| Formula | Space group | Theory | θ_D^el [K] |
|---|---|---|---|
| Cd₂BeSTe₂ | I-4m2 | LDA | 228.1 |
| ordered PbGe₀.₂₅Sn₀.₇₅ | P2 | LDA | 164.9 |
| InAu₂Y₂ | Cmmm | PBEsol | 212.0 |
| CdKClBr₂ | P2₁/m | PBEsol | 141.3 |